optB88-vdW//rev-vdW-DF2 gives the reaction CH3CH* → CH3C* + H* on Sc/Si-terminated ScSi(010) (axes c < a < b) (remark: the same calculation in rev-vdW-DF2 missed its lab check) an activation barrier from the adsorbed reactant of 0.83 eV.
DFT (PBEsol) predicts that the band of the O-H stretch of OH bonded to two Hf (one mode per cell) at the reacting site before the step O-H* + SiMe3(NMe2) → O-SiMe3* + HNMe2 on hydroxylated monoclinic HfO2(001), with 7.6 bridging OH per nm² (1.1 nm² cell) (remark: not checked against measurements; rough, from few k-points) has an infrared intensity (per cell, summed over both in-plane directions) of 67 km/mol.